Benchmark for W2Fe21C6 (Fm-3m)

Lattice constant a
- expt.: 10.54 Å (Cr23C6 type)
- expt.: 10.533 Å (D8_4 ordered)
- calculated, PBE: 10.47 Å